Computed values

| Crystal | Symmetry | Method | Formation energy [eV/atom] |
|---|---|---|---|
| Sr$_2$Pt$_2$In | C2/c | PBE | -0.82 |
| RaSrHf$_2$O$_6$ | P4/mmm | r2SCAN | -3.59 |
| K$_4$SeBr$_2$ | R$\bar{3}$m | r2SCAN+rVV10 | -1.60 |
| BaCd$_2$MnTe$_4$ | P3$_1$21 | r2SCAN+rVV10 | -0.87 |
| Ag$_2$PdBr$_6$ | R$\bar{3}$ | r2SCAN+rVV10 | -0.38 |
| Rb2NaTlTe4 | P-6m2 | r2SCAN+rVV10 | -0.73 |
| LuMnCo$_4$ | Cmmm | r2SCAN | -0.14 |
| ScGaO$_3$ | R$\bar{3}$ | vdW-DF-cx | -2.79 |